{"compound": "Ge4SeS3", "space_group": "P-1", "system": "K on Ge's site, an ordered alloy, on the 2i site with 3 S neighbours at a mean 2.44 Å", "method": "r2SCAN+rVV10", "distance between K and its nearest neighbor S in the -1 charge state [angstrom]": 2.98, "displacement of K from the lattice site in charge state -1 [angstrom]": 0.49}